According to DFT (r2SCAN), YWN3 [Pnma] has a V/N of 15 Å^3/atom. According to DFT (r2SCAN), SrLaHf2N4 [R-3m] has a magnetic moment of 0.0 μB/atom. At the DFT (r2SCAN) level, CaMoS4 [C2/m] shows a V/N of 28 Å^3/atom. At the r2SCAN+D4 level, GeTaF9 [R-3] shows a V/N of 13 Å^3/atom.